Computed values

r2SCAN+rVV10 predicts that the reaction MoO2Cl2 → MoO2Cl2* (between the inhibitors) at a full inhibitor layer of ethanethiol (bound by EtSH → C2H5S* + ½ H2; 5.9 per nm²), less one molecule per cell, on Mo(110) (clean surface) (cell footprint 1.54 nm²) (remark: not checked against measurements) has an adsorbed-product state energy with respect to the isolated reactants of -3.64 eV.
optB88-vdW//rev-vdW-DF2 gives hfac ligand transfer from SiHOC(CF3)(CHC(CF3)(O))* to the Ru(0001) surface to give SiH* (hfac: hexafluoroacetylacetonate) (remark: not checked against measurements) an energy of reaction with all species adsorbed separately of -0.07 eV.